Computed values

gaseous GeH2(OMe), name: dihydrido(methoxo)germanium | ωB97M-V without VV10//ωB97X-D3(BJ) | dipole moment μ: 1.13 D